Computed values

PBEsol+D3(BJ) run on monoclinic ordered Sn₀.₈₇₅Ge₀.₁₂₅AsSe [P2, monoclinic], at 1 gigapascals finished: calculated bandgap = 1.11 eV
PET-OMat-S (machine-learned potential) run on half-Heusler ScPdSb [F-43m], +1.5% biaxial strain in the (001) plane, other dimensions held finished: strain energy = 6.550 meV per atom, mean in-plane normal stress in the tension-positive convention = 3.030 GPa
PBEsol run on orthorhombic ZnCa₃O₄ [Cmmm, orthorhombic] finished: calculated direct band gap = 3.017 eV
r2SCAN run on rhombohedral Bi₂Sr₃O₈ [R-3m, rhombohedral], constrained to the Sr₃V₂O₈ lattice finished: mean NN distance = 2.022 Å, mean bond length between the Bi site and its 4 nearest neighbours = 1.931 Å
r2SCAN run on RhPS [P213], on the lattice of RhPSe finished: mean NN distance = 2.257 Å, mean bond length between the S site and its 4 nearest neighbours = 2.420 Å
HSE06+D3(BJ) run on HfZrPt2S6Se2 [Cm] finished: atomic volume = 20.1 Å^3/atom
r2SCAN+D3(BJ) run on trigonal ordered Sn₀.₇₅Ge₀.₂₅S₀.₅Se₁.₅ [P3m1, trigonal], ε_biax = +0.8% in the (0001) plane finished: strain along the (0001) plane normal = -0.677 %
PBEsol run on orthorhombic AuPd₂Zr [Fmmm, orthorhombic] finished: atomic volume = 16.3 Å^3/atom
r2SCAN run on orthorhombic ZnTaZr [Imma, orthorhombic] finished: crystallographic density Dx = 10.02 g cm⁻³, mean NN distance = 2.782 Å, unit cell dimension a = 5.169 Å, lattice constant b = 5.410 Å, unit-cell edge length c = 8.003 Å, mean bond length between the Zn site and its 6 nearest neighbours = 2.728 Å
r2SCAN run on Ge2SSe [I41/amd] finished: crystallographic density Dx = 5.088 g cm⁻³, mean NN distance = 2.698 Å, unit cell dimension a = 5.514 Å, unit-cell edge length c = 11.00 Å, mean bond length between the Ge site and its 6 nearest neighbours = 2.756 Å
HSE06 run on BaCu2Te2 [P-3m1] finished: atomic volume = 27.6 Å^3/atom
PBEsol+DMFT run on L10 FePt [P4/mmm], +3% uniaxial strain along [100], other dimensions held finished: largest lasting magnetic moment of any d shell in the paramagnetic regime = 2.753 μB, largest unscreened (instantaneous) d-shell local moment = 2.929 μB